Calculated properties

compound	system	theory	result
product complex of the gas-phase protolysis Mo((CH3)3CN)2(N(CH3)2)2 + H2O2 → Mo((CH3)3CN)2(N(CH3)2)(OOH) + HN(CH3)2	S = 0	ωB97X-D3(BJ)	Mo-N distance (bond that the reaction breaks) 3.70 Å; Mo-N Mayer bond order (bond that the reaction breaks) 0.03; H-O distance (bond that the reaction breaks) 2.96 Å; H-O Mayer bond order (bond that the reaction breaks) 0.00; Mo-O distance (bond that the reaction forms) 1.96 Å; Mo-O Mayer bond order (bond that the reaction forms) 1.11
gas-phase ligand exchange via proton transfer MoI4 + (CH3)3CNH2 → Mo((CH3)3CNH)I3 + HI	-	ωB97X-D3(BJ)	Mo-N distance (new bond in the first product) 1.86 Å; Mo-N Mayer bond order (new bond in the first product) 1.27; Hirshfeld charge on the Mo in the first product 0.45 e; H-I distance (new bond in the second product) 1.61 Å; H-I Mayer bond order (new bond in the second product) 0.99